Simulation summary

crystal & space group & system & theory & result \\
\hline
CuSiF$_{6}$·4H$_{2}$O & P2$_{1}$/c & - & r2SCAN+U+rVV10 & electrons per atom (filled shells, Cu 3d) 9.2; band centre from the valence band top (filled shells, Cu 3d) -2.54 eV; electrons per atom (filled shells, H 1s) 0.3; band centre from the valence band top (filled shells, H 1s) -6.85 eV; electrons per atom (filled shells, Si 3p) 0.6; band centre from the valence band top (filled shells, Si 3p) -5.00 eV \\
NiBaCl$_{5}$ & Immm & - & HSE06 & sizes of the largest moments within atomic spheres (Ni) 1.01 μB \\
BiNa$_{2}$K$_{3}$F$_{9}$ & P$\bar{3}$m1 & - & r2SCAN & field gradient Vzz (Na) -0.031 ×10²¹ V/m²; field gradient's asymmetry (Na) 0.00; quadrupole coupling size (Na) 0.079 MHz; highest NQR line (Na) 0.040 MHz; field gradient Vzz (Bi) -6.75 ×10²¹ V/m²; field gradient's asymmetry (Bi) 0.00 \\
Rh3B & Cmcm & - & HSE06 & calculated band gap 0.00 eV \\
Cu3Nb2O8 & P-1 & - & r2SCAN & log moment slope with log volume 0.12; hydrostatic bulk modulus 35.0 GPa \\
PuTlCsO$_{4}$ & Imma & - & r2SCAN shifted to the HSE06 gap & calculated onset above band gap 0.07 eV; onset of direct absorption at 10 per μm 2.46 eV; direct absorption at 589 nm 0.00 per μm; efficiency of an ideal solar cell 0.5 μm thick by direct absorption 11.8 % \\
KInAs & C2/m & - & r2SCAN+rVV10 & mean electron effective mass 0.27 m_e \\
Pt$_{3}$Sr$_{4}$Ge & Pmm2 & - & r2SCAN & elastic constant (C11) 62.7 GPa; elastic constant (C12) 36.6 GPa; elastic constant (C13) 35.1 GPa; elastic constant (C22) 73.6 GPa; elastic constant (C23) 41.7 GPa; elastic constant (C33) 68.3 GPa \\
Zr4MoZn3 & P4/mmm & - & r2SCAN & unscreened plasma energy of free electrons 3.47 eV; least unscreened plasma energy over polarisations 2.73 eV; lowest plasmon 15.59 eV; sunlight absorbed by an opaque piece 44 %; daylight through a 10 nm film 21 %; width of hyperbolic range 0.00 eV \\
GdTiSbO6 & P312 & 121Sb Mössbauer spectrum & r2SCAN & isomer shift against InSb (Sb) 8.23 mm/s; quadrupole coupling (Sb) -1.06 mm/s; field gradient Vzz (Sb) 2.42 ×10²¹ V/m²; field gradient's asymmetry (Sb) 0.00 \\
zirconium monofluoride & R$\bar{3}$m & - & r2SCAN+rVV10 & unscreened plasma energy of free electrons 1.55 eV; least unscreened plasma energy over polarisations 0.77 eV; lowest plasmon 6.99 eV; sunlight absorbed by an opaque piece 64 %; daylight through a 10 nm film 44 %; width of hyperbolic range 0.00 eV \\
Bi2NiRuO8 & Cmmm & - & r2SCAN+U & mean Bader basin volume (Bi) 13.2 Å³; mean Bader basin volume (Ni) 9.2 Å³; mean Bader basin volume (Ru) 10.6 Å³; mean Bader basin volume (O) 12.5 Å³ \\